optB88-vdW gives tetragonal GaAu$_5$P (P4/mmm, No. 123) an E$_f$ of 0.08 eV/atom.
vdW-DF3-opt1 gives anti-La2O3-type Mg$_3$N$_2$ an E$_f$ of -0.84 eV/atom. Experimentally, Mg3N2 (Ia-3) has a formation enthalpy of -110.7 kcal/mol (from heat of explosion of lead azide-metal powder mixtures, explosion calorimetry).